First-principles data

FeCo2B in Pnma, (010) surface, 16.3 Å thick film
functional: HISS
theoretical band gap: 0.0 eV

Co2Pd in P-62m, (10-10) surface, 15.5 Å film
functional: r2SCAN
surface energy: 1.9 J/m²

SrGe2 in R-3m, (11-20) surface, 4.1 Å thick film
functional: PBEsol
surface energy: 0.7 J/m²

HfSeTe in F-43m, (110) surface, 11.0 Å thick film
functional: MS2
ionization potential: 5.2 eV

Cu3InTiSe4 in P-43m
functional: PBEsol
energy of formation: -0.4 eV per atom

Mn2SiGe in P2_1
functional: N12
density of states within about 0.4 eV of the Fermi level: 0.819 states/eV per atom
spin polarisation near the Fermi level: -23.43 %
largest spin moment on one atom: 1.068 μB

CuP3O8 in C2/m
functional: PBEsol
volume: 12 Å³ per atom

CsYMnBr6 in P312, (11-20) surface, 7.0 Å thick film
functional: r2SCAN
theoretical band gap: 3.5 eV

CaScCuSe3 in P2_1/m
functional: HSE06
volume: 22 Å³ per atom

CrPdAs in Pnma, (001) surface, 3.8 Å film
functional: r2SCAN
net moment: 1.3 μB per atom

Zr3Ir2PdAl3 in P-62m
functional: r2SCAN+SOC
density of states within about 0.2 eV of the Fermi level: 0.409 states/eV per atom

In2Ga5AlP8 in P3m1, neutral P vacancy (VP) (site 6 of 8), periodic cell with 48 atoms
functional: r2SCAN
mean outward shift of the defect site's first shell of neighbours: -0.216 Å
largest shift of a host atom: 0.789 Å

Ti2PdGe2 in P4/mbm
functional: WC
density of states within about 0.4 eV of the Fermi level: 0.698 states/eV per atom

CuAgB2Se4 in I-4
functional: MACE-MPA-0 (machine-learned potential)
volume: 19 Å³ per atom

HfNbS2Te2 in P2/m, atomically thin sheet, thickness 1 layer
functional: r2SCAN-L
density of states within about 0.2 eV of the Fermi level: 0.601 states/eV per atom

Ti3Ru in Fm-3m, (110) surface, 8.8 Å film
functional: PBEsol
surface energy: 2.1 J/m²